Computed values

Formula & Symmetry & System & Theory & Result \\
\hline
InAu$_3$O$_6$ & P$\bar{1}$ & - & r2SCAN meta-GGA & calculated minimum direct band gap 1.428 eV \\
LiAuH$_2$S$_2$ & Pm & under 9 GPa pressure & HSE06 hybrid DFT & calculated minimum direct band gap 1.989 eV \\
Y$_6$ScAlN$_8$ & P2/m & - & SOGGA11-X & calculated minimum direct band gap 2.885 eV; optical transition energy (median) 8.525 eV \\
Be$_2$HgZn$_2$Se$_5$ & R3m & -1.5% axial strain in the [11$\bar{2}$0] direction & DFT (PBEsol) & calculated minimum direct band gap 0.526 eV \\